Computed values

CuAl2 (copper dialuminide) (I4/mcm, #140), randomly distributed substitutional Ti on Al sites, Al-site fraction 9%, overall site fraction 6.2/100
functional: DFT-PBEsol
typical Ti–Ti nearest-neighbor distance: 3.93 angstrom
typical separation of Ti from its nearest Cu neighbour: 2.63 angstrom
typical separation of Ti from its nearest Al neighbour: 2.69 angstrom
typical Cu–Cu nearest-neighbor distance: 2.39 angstrom
typical separation of Cu from its nearest Al neighbour: 2.50 angstrom
typical Al–Al nearest-neighbor distance: 2.70 angstrom